compound; symmetry; case; theory; remark; formation energy [eV]
AlGa4Sb5; I-4m2; neutral antisite antimony on the aluminum sublattice (SbAl), 50-atom supercell, referenced to the pure elements; PET-OMAD-S+D3(BJ) (machine-learned potential); -; 1.1
Zr7C2N5; P-1; neutral vacancy on the nitrogen sublattice (VN) (site 1 of 3), 28-atom supercell, referenced to the pure elements; DFT-r2SCAN; -; 3.4
Ge2BiGaTe5; R3m; neutral Bi vacancy, 36-atom cell, from the pure elements; TM; doubtful: it includes the strain energy of another functional's geometry; 1.5
H8CdCuO4Cl4; P-1; neutral Cd interstitial, 36-atom cell, from the pure elements; DFT-r2SCAN; doubtful: it includes the strain energy of another functional's geometry; -0.8